First-principles data

transition-state theory on RPBE//r2SCAN+rVV10 predicts that the etch step (*Si)2(*SiH)SiH + CF2(g) → (*Si)(*SiH)SiH-CF2-*Si (CF2 inserting into the Si-Si back bond) on Si(100)-(2×1) passivated with one H per dimer atom (two per dimer) (surface unit cell of 1.18 nm²) (remark: r2SCAN+rVV10 missed its lab check on barriers) has a lg(r/s⁻¹) per free surface site at 25 °C, starting from the gas at a pressure of 1 Torr of -11.3, a lg(r/s⁻¹) per free surface site at 250 °C, starting from the gas at a pressure of 1 Torr of -6.0 and a lg(r/s⁻¹) per free surface site at 600 °C, starting from the gas at a pressure of 1 Torr of -3.1.
transition-state theory on RPBE//r2SCAN+rVV10 predicts that the etch step (*O)SiF3 + NH3(g) → *OH + SiF3(NH2)(g) (NH3 breaking the last Si-O back bond; once the site has reacted with 1 HF) on α-quartz SiO2(0001) with a silanol number of 9.7 OH/nm² (all geminal) (1.44 nm² supercell) (remark: r2SCAN+rVV10 missed its lab check on barriers; a higher saddle may lie on the way; the products lie above the transition state) has a log10 of the rate of passage through the TS in s⁻¹ per free site from the gas-phase reactant at 1 Torr and 250 °C of -4.3, a log10 of the rate of passage through the TS in s⁻¹ per free site from the gas-phase reactant at 1 Torr and 600 °C of -1.6, a log10 k (k in s⁻¹, reaction from the adsorbed state, 25 °C) of -6.2, a log10 k (k in s⁻¹, reaction from the adsorbed state, 250 °C) of 1.6 and a log10 k (k in s⁻¹, reaction from the adsorbed state, 600 °C) of 5.8.